Simulation summary

- ReWCr₁₀ (C2/m): PET-OMat-S (machine-learned potential) polycrystalline transverse sound velocity 3.502 km/s, Θ_D (elastic) 502.1 K
- ordered Ta₂.₅Nb₁.₅Pt (Amm2): MACE-MPA-0 (machine-learned potential) polycrystalline transverse sound velocity 1.937 km/s, Θ_D (elastic) 249.7 K
- CsRbN₃I (P42₁2): PET-MAD-S 1.6 (machine-learned potential) polycrystalline transverse sound velocity 1.557 km/s, Θ_D (elastic) 168.3 K
- SrCa3Ge2O8 (Pm): PBEsol polycrystalline transverse sound velocity 3.814 km/s, Θ_D (elastic) 550.3 K
- CaLaPdCu (Amm2): PBEsol polycrystalline transverse sound velocity 1.847 km/s, Θ_D (elastic) 215.2 K
- RbHgBiBr₅Cl (P1): PBEsol polycrystalline transverse sound velocity 0.897 km/s, Θ_D (elastic) 89.72 K
- Tl₂HfZrS₄Cl₂ (Pm): PET-OMat-S (machine-learned potential) polycrystalline transverse sound velocity 1.426 km/s, Θ_D (elastic) 157.6 K
- IrAlS (Pmn2₁): PBEsol polycrystalline transverse sound velocity 3.049 km/s, Θ_D (elastic) 401.5 K
- Al₇P₂As₃Sb₂ (R3m): PBEsol polycrystalline transverse sound velocity 3.212 km/s, Θ_D (elastic) 369.9 K
- PbCd₂Te₃ (Cc): PBEsol polycrystalline transverse sound velocity 0.852 km/s, Θ_D (elastic) 86.26 K
- ordered PbS₀.₄Te₀.₆ (C2/m): PBEsol (remark: doubtful: it relaxed to a cell whose proportions differ from the given one's by over 8%) polycrystalline transverse sound velocity 1.865 km/s, Θ_D (elastic) 198.4 K
- Sr2CaZr3N6 (C2/m): PET-OMat-S (machine-learned potential) polycrystalline transverse sound velocity 4.414 km/s, Θ_D (elastic) 597.8 K
- TaZr₃Ga₂ (Fmm2): PBEsol polycrystalline transverse sound velocity 2.947 km/s, Θ_D (elastic) 367.0 K
- Hg₃In₃As₂PSe₃ (Cm): PBEsol polycrystalline transverse sound velocity 1.753 km/s, Θ_D (elastic) 192.9 K
- Ca₆Cu₂AuBi₃ (Immm): PBEsol polycrystalline transverse sound velocity 2.016 km/s, Θ_D (elastic) 225.6 K
- Ca₂Li₂HfSe₅ (C2/m): PBEsol polycrystalline transverse sound velocity 2.304 km/s, Θ_D (elastic) 272.7 K
- MgCd2HgSeTe3 (Cm): MACE-MPA-0+D3(BJ) (machine-learned potential) polycrystalline transverse sound velocity 1.432 km/s, Θ_D (elastic) 149.6 K
- Ca₂Sn₃As (Cm): SevenNet-l3i5 (machine-learned potential) polycrystalline transverse sound velocity 1.421 km/s, Θ_D (elastic) 158.1 K
- GaAl4As3Sb2 (R3m): PBEsol polycrystalline transverse sound velocity 2.869 km/s, Θ_D (elastic) 324.1 K
- Mg2AgPtSb2 (P-4m2): PET-OMAD-S (machine-learned potential) polycrystalline transverse sound velocity 1.911 km/s, Θ_D (elastic) 229.1 K
- Ni₅In (P6̄2m): PBEsol polycrystalline transverse sound velocity 2.592 km/s, Θ_D (elastic) 380.6 K
- Mo₃Si₄Ge₂ (C2): PBEsol polycrystalline transverse sound velocity 4.424 km/s, Θ_D (elastic) 608.1 K
- BaAgAuSiSe₄ (C2): PET-OMat-S (machine-learned potential) polycrystalline transverse sound velocity 1.313 km/s, Θ_D (elastic) 144.6 K
- Hf₂ZrCo₃Ni₃Ga₃ (Imm2): PET-OMat-S (machine-learned potential) polycrystalline transverse sound velocity 1.984 km/s, Θ_D (elastic) 277.1 K